## (011) twin boundary in monoclinic HfO₂
GGA-PBEsol results
remark: from thin grains and few k-points, so it can be tenths of an eV off; the two grains' band edges are offset, which narrows the gap; may depend on the cell's size
E_HOMO − E_VBM,bulk: 0.04 eV
lowest unoccupied level measured from the bulk CBM: 0.26 eV

## Σ19 (532)[-111] symmetric tilt grain boundary in diamond-cubic Si
r2SCAN meta-GGA results
remark: from thin grains and few k-points, so it can be tenths of an eV off
E_HOMO − E_VBM,bulk: -0.11 eV
lowest unoccupied level measured from the bulk CBM: 0.19 eV

## Σ11 (113)[1-10] symmetric tilt grain boundary in diamond-cubic C
GGA-PBEsol results
remark: from thin grains and few k-points, so it can be tenths of an eV off
E_HOMO − E_VBM,bulk: -0.20 eV
lowest unoccupied level measured from the bulk CBM: -0.51 eV

## twin boundary on the (101) plane of β-Ga₂O₃
r2SCAN meta-GGA results
remark: from thin grains and few k-points, so it can be tenths of an eV off
E_HOMO − E_VBM,bulk: 0.05 eV
lowest unoccupied level measured from the bulk CBM: -0.06 eV